Simulation summary

compound  theory  minimum adsorbate–surface C–Mo distance [Å]  minimum adsorbate–surface O–Mo distance [Å]  internal C-O bond length of the adsorbate [Å]
CO adsorbed on the Mo (321) facet  rev-vdW-DF2  2.06  2.12  1.29